When ordered K₀.₂Na₀.₈F in R3̄m is calculated with GGA-PBEsol, the ε_s is 5.7.
We ran r²SCAN on post-aragonite strontium carbonate and found that its ΔE (vs. R3m phase) is 54.08 meV atom⁻¹.